Simulation summary

## Ag4Zn5Al (110) (space group P4/mmm, No. 123), 7.9 Å thick layer
HSE06 hybrid DFT results
remark: doubtful: it includes the strain energy of another functional's geometry
surface formation energy: 0.92 J/m^2

## GaAlP2 (100) (space group C2/m, No. 12), 6.4 Å thick layer
HSE06 hybrid DFT results
surface formation energy: 0.68 J/m^2